DFT results

Q: What does DFT (LDA) give for a neutral Sb vacancy (site 1 of 2) in GaAl5As4Sb2 (P3m1) (48-atom cell) (remark: doubtful)?
A: The net spin moment of the cell is 0.479 μB and the largest spin moment on one atom is 0.028 μB.

Task: estimate the DFT-PBEsol result for the neutral V_Y defect in Rh3IrY2Ge4 (P-4m2, No. 115) (30-atom cell, chemical potentials of the pure elements).
Answer: formation energy 4.02 eV

Task: estimate the DFT-r2SCAN result for the Cl_P defect (site 2 of 2) in Y6P3TeSe2 (P-1, No. 2) (1 in every 9 substituted).
Answer: substitution energy 0.99 eV

Q: What does DFT-PBEsol give for the Ru_Fe defect in FeMnSi2 (P4/mmm, No. 123) (1 in every 8 substituted)?
A: The substitution energy is 0.13 eV.

Q: What does PET-OMat-S (machine-learned potential) give for Ni substituting for Si in CaIrAl4Si2 (P4/mmm) (1 in 8)?
A: The substitution energy is -0.54 eV.

Task: estimate the DFT-r2SCAN result for YSrBS4 (P21/m, No. 11).
Answer: calculated widest gap near the Fermi level 2.100 eV and calculated gap between filled and empty levels 2.100 eV

Task: estimate the DFT-HSE06 result for Al substituting for Pb (site 2 of 2) in Pb4CdTe5 (C2/m) (1 in 12).
Answer: calculated widest gap near the Fermi level 0.478 eV and calculated gap between filled and empty levels 0.000 eV

Q: What does DFT-PBEsol give for the neutral V_N defect (site 3 of 5) in Ga8N7P (Cm, No. 8) (32-atom cell, chemical potentials of the pure elements)?
A: The formation energy is 3.02 eV.

Task: estimate the DFT-r2SCAN result for the (010) surface of KCN6O2 (P-1) (12.1 Å film).
Answer: surface energy 0.13 J/m2

Task: estimate the r²SCAN+rVV10 result for the O_F defect (site 3 of 5) in HPb2PF10 (P-1, No. 2) (5% O doping).
Answer: lattice constant a 4.563 Å, lattice constant b 4.710 Å, lattice constant c 8.718 Å, mean distance from the doped site to its 3 nearest neighbours 2.451 Å and change in volume per atom 0.933 %

Q: What does PBEsol+DMFT give for the In_Bi defect in BiPd2O4 (P-1, No. 2) (1 in every 4 substituted)?
A: The largest lasting moment of a d shell in the paramagnet is 0.725 μB and the largest instantaneous moment of a d shell is 1.200 μB.

Q: What does DFT-r2SCAN give for SrMgZnSb2O8 (P3)?
A: The volume is 17.2 Å³/atom.